Crystal & Case & Theory & Remark & E$_a$,des of the gaseous product at 250 °C (Arrhenius) [eV] & log10 of the attempt frequency for desorption of the volatile product in s⁻¹ at 250 °C & log10(k$_{des}$/s⁻¹) of the gaseous product at 250 °C \\
\hline
model SiOCH: methylated a-SiO$_2$, 2.8 Si-CH$_3$ nm⁻², 1.4 OH nm⁻² & reaction OH* + imidazole → N2C3H3* + H2O, 10 Pa gas pressure, 1.45 nm² cell & transition-state theory on r2SCAN+rVV10 & not checked against measurements; one patch of a glass that a learned potential made; the slab may have a lower form & 0.40 & 15.1 & 11.2 \\